DFT results

Au₃WSbTe₃ (space group R3m) | r2SCAN+rVV10 | net magnetic moment: 0.0 μB/atom
Y₂Be₂MnSi₂O₁₀ (space group P2₁/c) | r2SCAN+U (remark: the magnetic order is undecided) | net magnetic moment: 0.0 μB/atom
Y₄C₂Se (space group R3̄m) | rev-vdW-DF2 | net magnetic moment: 0.0 μB/atom
KAl(CN₂)₂ (space group P4̄n2) | DFT-r2SCAN | net magnetic moment: 0.0 μB/atom
Ti4SnO10 (space group P-1) | r2SCANh | net magnetic moment: 0.0 μB/atom
YAgHfSe₄ (space group P4₁22) | DFT-HSE06 | net magnetic moment: 0.0 μB/atom
BiIn₃Te₂ (space group I4/mmm) | r2SCAN+rVV10 | net magnetic moment: 0.0 μB/atom
Zr₈Ru₂N₅ (space group P3̄m1) | DFT-r2SCAN (remark: the magnetic order is undecided) | net magnetic moment: 0.0 μB/atom
Ag₅ScIn₄S₁₀ (space group I4̄2d) | r2SCAN+rVV10 | net magnetic moment: 0.0 μB/atom
Hf4In3C2 (space group P-6m2) | DFT-r2SCAN | net magnetic moment: 0.0 μB/atom
Zr4Si5Se (space group Cmcm) | DFT-r2SCAN | net magnetic moment: 0.0 μB/atom
MgZnSi₂P₄ (space group I4̄) | r2SCAN+rVV10 | net magnetic moment: 0.0 μB/atom